Crystal; Symmetry; Theory; Atomic volume [Å^3/atom]
Th5As4Te; C2/m, No. 12; r2SCAN+rVV10; 27.7
CsHgBi3; Cmcm; r2SCAN+rVV10; 36.6